We ran r2SCAN on the Hf-Rh-Zn compound HfRh5Zn2 in I4/mmm, tetragonal and found that its quadrupole coupling size (Zn) is 1.98 MHz and its highest NQR line (Zn) is 0.593 MHz.